First-principles data

LiBaAlSb2 in I-4m2 | DFT-r2SCAN | theoretical band gap: 0.64 eV
Sr2RuZnO6 in I4/m | optB86b-vdW | net moment: 0.20 μB per atom
LiInS2 in I4/mcm | AM05 | hole mass (harmonic mean over directions): 0.703 m_e
ordered Sn0.5Ge0.25Si0.25 in C2 | GFN1-xTB (tight binding) | volume: 27.5 Å³ per atom
Zr2S in P-3m1 | DFT-PBEsol | elastic Debye temperature: 341.4 K
TiRuPtAl in F-43m | DFT-PBEsol | density of states within about 0.2 eV of the Fermi level: 0.946 states/eV per atom | mean Fermi velocity: 2.528 10⁵ m/s
Na3HgF6 in R3 | DFT (LDA) (remark: doubtful: it includes the strain energy of another functional's geometry) | energy of formation: -2.22 eV per atom
TaVSi2 in P2/m | DFT-PBEsol | energy of formation: -0.33 eV per atom